Computed values

At the DFT-LDA level, Al6NiPtTi4 in Imm2 ((001) biaxial strain, ε = +1%) shows a calculated bandgap energy of 0.0 eV.
According to DFT (PBEsol), CuScSe2 in P3m1 has an enthalpy of formation of -1.1 eV/atom.